Mn₃ZnC in Pm-3m by r²SCAN => bulk modulus B0 121 GPa